[HSE06 hybrid DFT] In5Ga3As8 (indium gallium arsenide) (R3), substitutional Cd on the Ga site, site fraction 1/6: theoretical gap between filled and empty levels = 0.000 eV
[HSE06 hybrid DFT] PtPd12Sn3 (P4/mmm), neutral Pd vacancy (site 1 of 5), 32-atom cell: theoretical gap between filled and empty levels = 0.050 eV
[PBEsol+D3(BJ)] Ga2B4As3Sb3 (P3m1), neutral missing As atom (next to 1 B), 36-atom supercell: theoretical gap between filled and empty levels = 0.000 eV
[GAM] In8PAs3Sb4 (Pmm2), substitutional Mg on the In site (site 8 of 8), site fraction 1/16: theoretical gap between filled and empty levels = 0.000 eV
[HSE06 hybrid DFT] Cs3RbHg2Sn2 (Pm), neutral Sn vacancy (site 1 of 2), 32-atom cell: theoretical gap between filled and empty levels = 0.000 eV
[r2SCAN meta-GGA] BaCu3O4 (barium copper oxide) (Cmmm), substitutional Lu on the Ba site, site fraction 1/4 (remark: doubtful: the moment doesn't fit the electron count, so bands are partly filled on this k-mesh): theoretical gap between filled and empty levels = 0.000 eV
[r2SCAN+D4] BeCu2SiTe4 (I-42m), Bi substituting for Te, 1 in 16: theoretical gap between filled and empty levels = 0.000 eV
[HSEsol] anti-ReO3 copper(I) nitride, substitutional Cr on the Cu site, doped with 8.33% chromium: theoretical gap between filled and empty levels = 0.187 eV, net spin moment of the cell = 5 μB
[r2SCAN+rVV10] Zn2Mo3O8 (P63mc), Cr substituting for Zn (4-fold site), 1 in 4 (remark: doubtful: this method may have relaxed the cell to another structure than the given one): theoretical gap between filled and empty levels = 0.000 eV
[WC] YTa3N6 (yttrium tantalum nitride) (P21/m), substitutional P on the N site (site 1 of 6), doped with 8.33% phosphorus: theoretical gap between filled and empty levels = 0.000 eV
[DD-PBE0] Hf2Sn2S3Se5 (P3m1), substitutional Br on the Se site (site 3 of 5), site fraction 1/15: theoretical gap between filled and empty levels = 0.000 eV
[r2SCAN meta-GGA] Cs3IrO4 (cesium iridium oxide) (I4/mmm), substitutional Cl on the O site, site fraction 1/16: theoretical gap between filled and empty levels = 0.123 eV
[TM] In2Ga5Sb7 (Cm): theoretical gap between filled and empty levels = 0.016 eV
[r2SCAN+rVV10] D019 trititanium aluminide, substitutional Hg on the Al site, site fraction 1/12: theoretical gap between filled and empty levels = 0.000 eV
[DFT-LDA] trigonal cesium antimony chloride (P-3m1), substitutional Cd on the Sb site, doped with 25% cadmium: theoretical gap between filled and empty levels = 0.000 eV
[HSE06 hybrid DFT] tetragonal scheelite BVO, substitutional Zr on the Bi site, site fraction 1/4: theoretical gap between filled and empty levels = 1.800 eV, net spin moment of the cell = 1 μB, largest spin moment on one atom = 0.786 μB